Calculated properties

Calculations on an O atom (bonded to 1 In and 2 Ga; 2.67 Å from the defect) at an O vacancy holding one H (charge +1; as H on metal; the missing O was bonded to 1 In, 1 Ga and 1 Zn; nearest metals Zn at 2.0 Å, Ga at 2.0 Å, In at 2.5 Å, Ga at 2.7 Å and Ga at 3.1 Å) in amorphous InGaZnO4 with r2SCAN meta-GGA (remark: such values missed their lab check; a learned potential made the glass) yield a quadrupole coupling C_Q of ¹⁷O of 5.46 MHz and a field-gradient asymmetry η of 0.25.